First-principles data

* low-density a-InGaZnO₄ (ρ = 4.75 g/cm³), O atom (bonded to 1 In and 2 Ga; 3.09 Å from the defect) at interstitial H (charge -1; as a hydroxyl; nearest metals Ga at 2.5 Å, Zn at 2.7 Å, In at 2.8 Å, In at 3.1 Å and In at 3.1 Å): LAK on r²SCAN geometries (remark: such values missed their lab check; a learned potential made the glass; metals trap two of the electrons, and in HSE06 such forms are almost never as stable as charge +1; includes a lasting rearrangement of the glass) ¹⁷O QCC (C_Q) 5.57 MHz